DFT results

Calculations on a (001)-oriented surface of La4RuAu in C2/c (12.2 Å thick) with vdW-DF2 yield a calculated bandgap of 0.0 eV. Calculations on a (11-20)-oriented surface of In4PAsSb2 in P3m1 (4.4 Å thick) with PBEsol yield a calculated bandgap of 1.5 eV. With PBEsol, we obtain for Rh4Cu3NiAl4 in Amm2 a calculated bandgap of 0.0 eV. Calculations on Rb4Al3InBi4H4 in P3m1 with PBEsol+D3(BJ) yield a calculated bandgap of 0.4 eV.